DFT results

Within B2GP-PLYP-D3(BJ)//ωB97X-D3(BJ), the reaction ReH2(g) → ReH(g) + H(g) (remark: not checked against measurements; a ground state's spin is unsure) is found to have a BDE at 0 K of 2.46 eV. Within r2SCAN-D4//ωB97X-D3(BJ), the GaCl2 + SiH3O dissociation channel of the isolated GaCl2(OSiH3) molecule (remark: not checked against measurements) is found to have a BDE at 0 K of 4.16 eV. Within ωB97M-V//ωB97X-D3(BJ), the gas-phase dissociation SiCl2(thf) → SiCl2 + THF (thf: tetrahydrofuran) (remark: not checked against measurements) is found to have a BDE at 0 K of 0.81 eV. the reaction ClO2(g) → ClO(g) + O(g) was studied in r2SCAN-D4//ωB97X-D3(BJ) (remark: not checked against measurements), where its BDE at 0 K equals 2.83 eV. Within PBE0-D3(BJ)//ωB97X-D3(BJ), the gas-phase dissociation BMeEt → BMe + C2H5 (remark: not checked against measurements) is found to have a BDE at 0 K of 3.27 eV. Within r2SCAN-D4//ωB97X-D3(BJ), the gas-phase dissociation InMe2(NCO) → InMe(NCO) + CH3 (remark: not checked against measurements) is found to have a BDE at 0 K of 2.38 eV.